First-principles data

Q: What does the learned potential PET-OMATPES, at its own relaxed structure and not DFT's give for NiOsSi in No. 189?
A: The volume V after geometry optimisation with a machine-learned force field is 11.98 A^3/atom, the formation energy ΔE_f with structures relaxed and evaluated by a machine-learned interatomic potential is -0.332 eV per atom and the MLIP energy above competing phases (MLIP-relaxed structures) is 54 meV atom⁻¹.

Q: What does the learned potential PET-MAD, at its own relaxed structure and not DFT's give for RhRuSrZn3 in No. 191?
A: The volume V after geometry optimisation with a machine-learned force field is 17.66 A^3/atom, the formation energy ΔE_f with structures relaxed and evaluated by a machine-learned interatomic potential is -0.256 eV per atom and the MLIP energy above competing phases (MLIP-relaxed structures) is 87 meV atom⁻¹.